Computed values

MACE-MPA-0 (machine-learned potential) gives Sc3InGa2N6 in C2/m a shear modulus (Hill average) of 109.9 GPa, a Young's modulus (Hill average) of 275.2 GPa and a highest zone-centre vibration of the computed cell of 530.4 cm⁻¹.
PET-MAD-S 1.6 (machine-learned potential) gives ordered AlP0.5Sb0.125As0.375 in R3m a shear modulus (Hill average) of 40.52 GPa, a Young's modulus (Hill average) of 101.7 GPa, an elastic constant C11 of 130.5 GPa, an elastic constant C12 of 41.88 GPa, an elastic constant C13 of 34.01 GPa and an elastic constant C33 of 141.1 GPa.